DFT results

formula & symmetry & case & method & remark & result & observed \\
\hline
AlAsO3 & R-3 & - & DFT-r2SCAN & - & magnetic moment 0.0 μB per atom & - \\
Ti2Ge3Si & C2221 & - & DFT-r2SCAN & - & mean energy of a set of vacancies 1.81 eV & - \\
GdHg2Sn & P4/mmm & - & DFT-r2SCAN & - & shear modulus 29 GPa; Young's modulus 75 GPa & - \\
Nb2Ni3Ga & P63/mmc & - & DFT-r2SCAN & - & formation energy -0.3 eV per atom & - \\
BaPdSn3 & I4mm & - & DFT-r2SCAN & - & bulk modulus 61 GPa & - \\
HfTiC & C2/m & - & DFT-PBEsol & - & formation energy -0.7 eV per atom & - \\
HgRh2S4 & Fd-3m & neutral vacant Rh site & DFT-r2SCAN & - & change of the net moment by a vacancy 0.00 μB & - \\
Pr(OH)3 & P63/m & - & DFT-r2SCAN & - & formation energy -2.1 eV per atom & formation enthalpy = -1441 kJ/mol (hexagonal) \\
Sr2FeUO6 & P21/c & - & r2SCAN+U & the crystal is unstable & energy to give off O2 5.44 eV per molecule & - \\
PbSn & F-43m & (111) face & r2SCAN+rVV10 & - & surface energy 0.6 J/m² & - \\
alpha-BaZn2As2 & Pnma & (011) surface & r2SCAN+rVV10 & - & surface energy 0.9 J/m² & - \\
Ga2Ge2O7 & C2/c & (100) surface & DFT-r2SCAN & - & surface energy 1.0 J/m² & - \\
Cs2Ag2ZrTe4 & C222 & - & r2SCAN+rVV10 & - & density 5.52 g/cm³; energy above competing phases -42 meV/atom; cohesive energy 3.59 eV/atom & - \\
LuPt8 & I4/mmm & (301) surface & the study of adsorption in BEEF-vdW (on RPBE's structures) & - & spread of the adsorption energy of H over BEEF-vdW's ensemble 0.07 eV; spread of the adsorption energy of S over BEEF-vdW's ensemble 0.31 eV; spread of the adsorption energy of H less that of S over BEEF-vdW's ensemble 0.28 eV & - \\
Ga3AlP4 & I-42m & - & TASK & - & theoretical band gap 2.4 eV & - \\
SrSb2 & P21/m & (102) surface & r2SCAN+rVV10 & - & surface energy 0.6 J/m² & - \\
Sr2As2S5 & Pca21 & - & r2SCAN+rVV10 & - & magnetic moment 0.0 μB per atom & - \\
HgCd3Te4 & I-42m & - & r2SCAN+rVV10 & - & density 6.27 g/cm³; energy above competing phases 3 meV/atom; cohesive energy 2.25 eV/atom & - \\
SiP2O7 & P63/m & - & DFT-HSE06 & - & theoretical least direct gap 8.19 eV & - \\
sulvanite-type Cu3VTe4 & - & - & derived from HSE06, and from the study of doping limits (r2SCAN, against HSE06's band edges) & - & span between the two doping limits 1.61 eV & - \\
SrCaSn & Pnma & - & r2SCAN+rVV10 & - & bulk modulus 33 GPa & - \\
RbCuTe3 & P21/c & - & r2SCAN+rVV10 & - & formation energy -0.4 eV per atom & - \\
Cu6ZnGe & P-6m2 & (0001) face & the study of adsorption in the RPA (on RPBE's orbitals and structures) & - & energy of CO on one atom less that at its best other site, in the RPA -0.10 eV & - \\
paracostibite CoSbS & - & - & r2SCAN+rVV10 & - & formation energy -0.4 eV per atom & - \\